Calculated properties

| compound | space group | system | functional | remark | step-step interaction coefficient A (energy per unit length A/w², terrace width w) [meV Å] |
|---|---|---|---|---|---|
| Cu (copper) | No. 225 | [010]-oriented step edge on the (100) face, unreconstructed, one layer high | PBEsol | not checked against measurements; not resolved from the numerical error | 91 |